compound & symmetry & theory & result \\
\hline
NaBrF4 & I4/mcm & r2SCAN shifted to the HSE06 gap & no(589 nm) 1.62; c-axis refractive index at 589 nm 1.85 \\
N2SiSr & Pna21 & r2SCAN meta-GGA & energy above the convex hull 68 meV per atom; atomization energy per atom 5.33 eV atom⁻¹; ρ_calc 4.40 g/cm³ \\
In2Mg2Pd & I41/amd & r2SCAN meta-GGA & bandwidth of hyperbolic dispersion 0.00 eV; average interband dielectric loss factor ε″ over the 800–2500 nm band 37 \\
Co3MoNi12 & P4/mmm & r2SCAN meta-GGA & NN Co–Ni separation 2.45 Å; distance between nearest nickel atoms 2.46 Å; NN Mo–Ni separation 2.49 Å \\
Y2Pt5Ga & I4mm & r2SCAN meta-GGA & volume per atom 17.9 Å³ per atom \\
Ba2La4As3O2 & I4/mmm & r2SCAN+rVV10 & average interband dielectric loss factor ε″ over the 800–2500 nm band 11 \\
Ag2F4Pd & I4/mmm & r2SCAN meta-GGA & volume per atom 15.0 Å³ per atom \\
AsMnRu2 & Fm-3m & r2SCAN meta-GGA & NN Mn–Ru separation 2.60 Å; NN Ru–As separation 2.60 Å \\
BrK3O & P4/mbm & r2SCAN+rVV10 & hole eff. mass (ab plane) 1.9 mₑ; hole mass parallel to the c-axis 2.1 mₑ \\
C6H14CuO8 & P21/c & r2SCAN+rVV10 & onset of opposite-spin states below the top of the valence band 0.59 eV; onset of opposite-spin states above the bottom of the conduction band 2.97 eV \\
CuC6H8O4·2H2O & P-1 & r2SCAN+rVV10 & 45 component of the elastic stiffness tensor in Voigt notation -12.0 GPa; 46 component of the elastic stiffness tensor in Voigt notation 7.4 GPa; 56 component of the elastic stiffness tensor in Voigt notation -6.6 GPa \\
CaSr2Zn & P4mm & r2SCAN meta-GGA & Zn 3d orbital occupancy per atom 10; normalized first moment of the occupied Zn 3d projected density of states about EF -7.12 eV \\
La3S6Sb & Cmc21 & r2SCAN+SOC & valence-band spin-splitting energy 0.00 meV; energy separation of the spin-split conduction bands 0.00 meV \\
IrLa2Sr & R-3m & r2SCAN meta-GGA & La quadrupolar coupling constant CQ (absolute value) 8.38 MHz; max. NQR freq. (La) 1.80 MHz \\
Ba2BiSn3Zn4 & P-4m2 & r2SCAN meta-GGA & plasma frequency 4.08 eV; Fermi-surface rms average of vF 8.66 ×10⁵ m/s; ρ0λ product 29.9 ×10⁻¹⁶ Ω m²; lowest plasma frequency ωp 1.29 eV; maximum Drude plasma frequency 4.92 eV; resistivity scaling figure of merit ρλ for the best axis 21.4 ×10⁻¹⁶ Ω m² \\
Ag2Ca3Pd2 & Cmmm & r2SCAN meta-GGA & unscreened intraband plasma energy 5.16 eV; lowest of the three principal unscreened plasma energies 4.60 eV; lowest plasmon energy 8.93 eV; plasmonic quality factor −ε1/ε2 at 633 nm 0.52; solar absorptance of an opaque sample 38 %; daylight transmittance of a 10 nm film 44 % \\
CaSe6Sn4 & P1 & r2SCAN+rVV10 & electron density-of-states effective mass 2.3 mₑ; Nc at 300 K 8.5e+19 cm^-3; energy distance from the lowest conduction band to the next 0.85 eV; mh 0.46 mₑ; mh* (DOS) 0.94 mₑ; VB effective density of states at 300 K 2.3e+19 cm^-3 \\
BaIr2Si2 & I4/mmm & r2SCAN meta-GGA & small-sphere absorption in water over the 400–700 nm range 18 μm²/μm³; small-sphere absorption in water over the 700–1350 nm range 5.8 μm²/μm³ \\
As7Co12Sc2 & P-6 & r2SCAN meta-GGA & modulus of rigidity 77.2 GPa; E-modulus 202 GPa; lateral contraction ratio ν 0.31; ρ_calc 8.14 g/cm³; bulk modulus of elasticity 173 GPa; elastic anisotropy index Aᵁ 0.03 \\
Mg2Fe3P & R-3m & r2SCAN meta-GGA & NN Fe–P separation 2.37 Å; NN Mg–Fe separation 2.77 Å \\
FeIr2W & Pmmm & r2SCAN meta-GGA & distance between nearest iridium atoms 2.66 Å; NN Fe–Ir separation 2.68 Å; NN W–Ir separation 2.72 Å \\
Ca6RhAg2 & P-62m & r2SCAN meta-GGA & NN Ca–Rh separation 2.95 Å; NN Ca–Ag separation 3.19 Å \\
Li3Ni3FeO8 & P-1 & r2SCAN+U shifted to the HSE06 gap & n∞ 2.42; ε_inf 5.86; real refractive index (589 nm) 2.71; birefringence Δn at long wavelengths 0.386; Δn at 589 nm 0.527; threshold energy for direct absorption of 1 per micrometer 2.38 eV \\
Al3HfPdRh2Zr2 & Amm2 & r2SCAN meta-GGA & average Bader volume of Hf 14.1 Å3; average Bader volume of Zr 14.1 Å3; average Bader volume of Rh 26.1 Å3; average Bader volume of Pd 28.3 Å3; average Bader volume of Al 10.7 Å3 \\